According to optB88-vdW//r2SCAN+rVV10, the reaction HfCl4 → HfCl3* + Cl* at a full inhibitor layer of imidazole (bound by imidazole → C3H3N2* + ½ H2; 6.1 per nm²), less one molecule per cell, on clean Cu(111) (1.48 nm² cell) (remark: not checked against measurements) has a transition-state level, with the zero of energy at the separated reactants of 0.57 eV, a barrier height measured from the adsorbed state of 1.50 eV, a change in transition-state energy on inhibition, inhibited minus uninhibited, most favourable site on each surface of 1.27 eV and a ΔE, separated reactants → adsorbed products of 0.49 eV. According to ωB97M-V//r2SCAN+rVV10, ZrCl4 adsorbed on a full inhibitor layer of (dimethylamino)trimethylsilane (bound by SiMe3(NMe2) + H* → SiC3H9* + C2H7N; 2.5 per nm²) on amorphous HfO2 with 6.7 OH per nm² (1.19 nm² cell) (remark: not checked against measurements; one patch of a glass that a learned potential made) has a molecular E_ads, negative for exothermic adsorption of -1.55 eV. At the r2SCAN+rVV10 level, a disordered RuO2 layer on Ru(0001), with 3.8 OH per nm² (a model of ruthenium's native oxide) (1.57 nm² cell) (remark: one patch of a glass that a learned potential made; the reference surface relaxed to a lower form) shows a work function of 5.56 eV. At the transition-state theory on ωB97M-V//r2SCAN+rVV10 level, the reaction [C8H17O3P]H* + HfCp(NMe2)3 → [C8H17O3P]Hf(C5H5)(NMe2)2* + HNMe2 (HfCp(NMe2)3 = (cyclopentadienyl)tris(dimethylamido)hafnium) at a full inhibitor layer of octylphosphonic acid (bound by OctPO3H2 + OH* → PC8H18O3* + H2O; 4.1 per nm²) on a-SiO2 with an OH site density of 4.1 sites/nm² (1.45 nm² cell, gas at 10 Pa) (remark: not checked against measurements; from a constrained structure, not a true saddle; one patch of a glass that a learned potential made; the final products' energy is unknown; the slab has a lower form; with estimated vibrations) shows a base-10 logarithm of the per-site net rate in s⁻¹ at 150 °C, assuming no competing reactions of -44.3, a base-10 logarithm of the per-site net rate in s⁻¹ at 250 °C, assuming no competing reactions of -36.8 and a base-10 logarithm of the per-site net rate in s⁻¹ at 350 °C, assuming no competing reactions of -31.7. At the transition-state theory on r2SCAN+rVV10 level, tetrakis(tert-butoxo)hafnium adsorbed on clean (110) surface of NiAl (0.92 nm² cell) (remark: not checked against measurements; crowded by its periodic images) shows an Arrhenius activation energy E_a,des for desorption of the intact molecule, T = 250 °C of 1.87 eV, a log10 of the pre-exponential for desorption of the adsorbed molecule without reaction, in s⁻¹, at 250 °C of 24.2, a log10 of the first-order rate constant for molecular desorption in s⁻¹ at 150 °C of 1.9, a log10 of the first-order rate constant for molecular desorption in s⁻¹ at 250 °C of 6.2, a log10 of the first-order rate constant for molecular desorption in s⁻¹ at 350 °C of 9.0 and a log10 of the first-order rate constant for molecular desorption in s⁻¹ at 450 °C of 11.1. According to r2SCAN+rVV10, the reaction Si(NCO)4 → SiC4N4O4* (in which the surface's Si-N bond parts) on amorphous Si3N4 with surface densities of 4.3 NH2 and 4.3 NH per nm² (1.16 nm² cell) (remark: this method missed its lab check on barriers; its edge-sharing tetrahedra may be unusually reactive; one patch of a glass that a learned potential made; the adsorbed and transition states count from slightly different forms of the surface; the reference surface relaxed to a lower form; the slab has a lower form; the surface rearranged as it relaxed) has a barrier height measured from the adsorbed state of 0.85 eV. According to transition-state theory on optB88-vdW//r2SCAN+rVV10, MoCl5 adsorbed on a full inhibitor layer of 3-hexyne (bound by hexyne + H* → C6H11*; 2.8 per nm²), less one molecule per cell, on OH-covered wurtzite CoO(0001) (5.7 bridging OH/nm²) as a model for the native oxide on Co (1.40 nm² cell) (remark: not checked against measurements; this method nearly closes the oxide's gap; with estimated vibrations) has an Arrhenius activation energy E_a,des for desorption of the intact molecule, T = 400 °C of 2.72 eV, a log10 of the first-order rate constant for molecular desorption in s⁻¹ at 250 °C of -8.6, a log10 of the first-order rate constant for molecular desorption in s⁻¹ at 400 °C of -2.7 and a log10 of the first-order rate constant for molecular desorption in s⁻¹ at 550 °C of 1.0. At the transition-state theory on optB88-vdW//r2SCAN+rVV10 level, the reaction N-H* + Hf(OtBu)4 → N-Hf(OtBu)3* + tBuOH (Hf(OtBu)4 = tetrakis(tert-butoxo)hafnium) on a-Si2N2O (NH2: 1.7 nm⁻², OH: 3.4 nm⁻², NH: 3.4 nm⁻²) (1.18 nm² cell, gas at 10 Pa) (remark: r2SCAN+rVV10 missed its lab check on sticking probabilities; a lower, reacted state exists; crowded by its periodic images; its edge-sharing tetrahedra may be unusually reactive; one patch of a glass that a learned potential made; the slab has a lower form; with estimated vibrations) shows a base-10 logarithm of the per-site net rate in s⁻¹ at 150 °C, assuming no competing reactions of 3.9, a base-10 logarithm of the per-site net rate in s⁻¹ at 250 °C, assuming no competing reactions of 3.0, a base-10 logarithm of the per-site net rate in s⁻¹ at 350 °C, assuming no competing reactions of 1.6 and a base-10 logarithm of the per-site net rate in s⁻¹ at 450 °C, assuming no competing reactions of 0.6. According to rev-vdW-DF2//r2SCAN+rVV10, the reaction Ru(tmm)(CO)3 → Ru(tmm)(CO)2* + CO (Ru(tmm)(CO)3 = tricarbonyl(trimethylenemethane)ruthenium) at a full inhibitor layer of (dimethylamino)trimethylsilane (bound by SiMe3(NMe2) + H* → SiC3H9* + C2H7N; 2.3 per nm²) on rutile SnO2(110) with 4.7 nm⁻² terminal OH and 4.7 nm⁻² bridging OH (1.29 nm² cell) (remark: not checked against measurements; from a constrained structure, not a true saddle; sensitive to the slab's thickness) has a transition-state level, with the zero of energy at the separated reactants of 4.13 eV, a barrier height measured from the adsorbed state of 4.46 eV and a change in transition-state energy on inhibition, inhibited minus uninhibited, most favourable site on each surface of 2.95 eV. According to r2SCAN+rVV10, the reaction [C6H6N]* + GaCl3 → Cl* + [C6H6N]GaCl2 at a full inhibitor layer of aniline (bound by aniline + OH* → C6H6N* + H2O; 4.5 per nm²) on a-Al2O3 with an OH site density of 7.2 sites/nm² (1.11 nm² cell) (remark: an unconfirmed saddle; one patch of a glass that a learned potential made; the slab has a lower form) has a Bader net atomic charge of the reacting Al at the saddle point of 2.54 e, a Bader net atomic charge of the reacting N at the saddle point of -1.50 e, a Bader net atomic charge of the reacting Ga at the saddle point of 1.61 e and a Bader net atomic charge of the reacting Cl at the saddle point of -0.65 e. At the transition-state theory on HSE06-D3(BJ)//r2SCAN+rVV10 level, the reaction Ru(EtCp)2 → C14H17Ru* + H* (by C-H scission; Ru(EtCp)2 = bis(ethylcyclopentadienyl)ruthenium) at a full inhibitor layer of acetic acid (bound by AcOH + OH* → C2H3O2* + H2O; 4.1 per nm²) on amorphous MoO3 slab with a surface OH density of 4.1 per nm², modeling the native oxide on molybdenum (1.46 nm² cell, gas at 10 Pa) (remark: not checked against measurements; a structure isn't fully relaxed; its electronic state is in doubt; one patch of a glass that a learned potential made; other bonds change too; the product can fall back, so it assumes a further step that takes 1 s; the reference layer relaxed to a lower form; with estimated vibrations) shows a base-10 logarithm of the per-site net rate in s⁻¹ at 150 °C, assuming no competing reactions of -4.8, a base-10 logarithm of the per-site net rate in s⁻¹ at 250 °C, assuming no competing reactions of -6.5 and a base-10 logarithm of the per-site net rate in s⁻¹ at 350 °C, assuming no competing reactions of -7.7. According to r2SCAN+rVV10, the reaction WF6 → WF5* + F* at a full inhibitor layer of butanethiol (bound by BuSH → C4H9S* + ½ H2; 6.1 per nm²) on clean W(110) (1.48 nm² cell) (remark: not checked against measurements; its electronic state is in doubt; the inhibitors move aside, over an unknown barrier; the top may be a constrained point on the way into the layer) has a transition-state level, with the zero of energy at the separated reactants of 1.82 eV and a change in transition-state energy on inhibition, inhibited minus uninhibited, most favourable site on each surface of 3.92 eV.